Formula & Space group & Functional & Largest atomic magnetic moment [μB] & Saturation magnetisation μ_0M_s [T] & Absolute DOS spin polarization at E$_F$ [%] & Energy by which FM order is favored over the best competing order [meV per magnetic atom] \\
\hline
Fe2Co3Ge & P-3m1 & r²SCAN & 3.14 & 1.84 & 73 & 99 \\